We ran r2SCAN+SOC on ordered Sn0.5Ge0.25Si0.25 (P-3m1, trigonal) and found that its density of states within about 0.2 eV of the Fermi level is 0.198 states/eV per atom.
We ran PBE0 on a neutral H vacancy in LiH3N3C3O3Cl (R3m, rhombohedral) (supercell of 28 atoms) and found that its calculated gap between filled and empty levels is 3.336 eV, its net spin moment of the cell is 1 μB and its largest spin moment on one atom is 0.457 μB.
When the MgSc3In2(110) surface (P4/mmm, tetragonal) (thickness t = 10.0 Å) is calculated with DFT (r2SCAN), the density of states within about 0.2 eV of the Fermi level is 0.941 states/eV per atom.
We ran PET-MAD-S 1.6 (machine-learned potential) on Sc4CSeS2 (Cmmm, orthorhombic) and found that its volume is 17 Å³/atom.
We ran rev-vdW-DF2 on a 2D slab of Cu2TeCl6 (R-3, rhombohedral) (1L nanosheet) and found that its ionization potential is 6.2 eV.
We ran DFT (r2SCAN) on S substituting for N (next to 3 V and 3 Zr) in Zr2Ti2VN5 (R3m) (1 in 20) (remark: doubtful: the cells may be in different spin or electronic states, so their differences needn't come from the stated change) and found that its spin polarisation near the Fermi level is -2.01 %, its net spin moment of the cell is 0.279 μB and its largest spin moment on one atom is 1.614 μB.
We ran r2SCAN+SOC on the MgRhSb(110) surface (F-43m, cubic) (thickness t = 13.1 Å) and found that its density of states within about 0.2 eV of the Fermi level is 0.567 states/eV per atom.
We ran PET-OMAD-S+D3(BJ) (machine-learned potential) on Rb2NaIrCl6 (P-3m1) and found that its shear modulus (Hill average) is 6.30 GPa, its Young's modulus (Hill average) is 16.35 GPa, its elastic constant C11 is 38.97 GPa, its elastic constant C12 is 11.39 GPa, its elastic constant C13 is 2.82 GPa and its elastic constant C33 is 19.16 GPa.